Calculated properties

Task: estimate the HSE06 on r²SCAN geometries result for an O atom (bonded to 2 In and 1 Ga at 1.82 to 2.22 Å) (the lower in coupling of 2 such) in low-density amorphous InGaZnO₄ (4.75 g/cm³) (defect-free, melt-quenched sample 2) (remark: such values missed their lab check; a learned potential made the glass; the sign means little, as η is near 1).
Answer: quadrupole coupling C_Q of ¹⁷O -3.57 MHz